Simulation summary

We ran r²SCAN + harmonic transition-state theory on one additional C atom incorporated in an amorphous Ti42Si8N50 matrix (over-barrier hopping only, averaged over simulation cells) (remark: not checked against measurements; the glass itself settled at a saddle, which makes this unsure; a site's energy may be too low, if the glass itself settled; for H in metallic glasses such barriers are mostly above the measured ones; a learned potential made the glass; may be off by several orders of magnitude) and found that its log10 of the diffusivity in m²/s (25 °C) is -64.2, its log10 of the diffusivity in m²/s (100 °C) is -52.6 and its log10 of the diffusivity in m²/s (400 °C) is -32.1.
When an isolated pair of neutral C and Mo atoms (lowest electronic state found, relative to the separate atoms) is calculated with scalar-relativistic ωB97M-V (remark: not checked against measurements), the interaction energy (1.5 Å apart) is -4.262 eV.
We ran transition-state theory on optB88-vdW//r²SCAN+rVV10 (no better than guessing on published processes) on the initial uptake of MoCl5 after the inhibitor acetylacetone (enol) (100 Pa; a layer with a one-molecule gap in each cell wherever it stays) on amorphous Si3N4 with 4.3 NH2 and 4.3 NH per nm² versus amorphous SiO2 with 4.1 OH per nm² (precursor at 10 Pa) (remark: r2SCAN+rVV10 missed its lab check on sticking probabilities; first steps on ideal surfaces, not a film's selectivity; one patch of a glass that a learned potential made; the limits are for a further step that takes 1 s or no time; the slab has a lower form; this approach missed its lab check on selectivity; uptake on Si3N4 may be too high; uptake on SiO2 may be too low) and found that its lower limit of log10 of the uptake rate on Si3N4 over that on SiO2 (250 °C) is -7.6 and its upper limit of log10 of the uptake rate on Si3N4 over that on SiO2 (250 °C) is 0.0.
We ran scalar-relativistic CCSD(T) on an isolated neutral K–Tc atom pair (most stable electronic state found, E = 0 for the dissociated atoms) (remark: not checked against measurements) and found that its interaction energy (1.3 Å apart) is 34.87 eV, its interaction energy (1.4 Å apart) is 23.38 eV, its interaction energy (1.5 Å apart) is 15.49 eV, its interaction energy (1.6 Å apart) is 10.20 eV, its interaction energy (1.8 Å apart) is 4.639 eV and its interaction energy (2 Å apart) is 2.490 eV.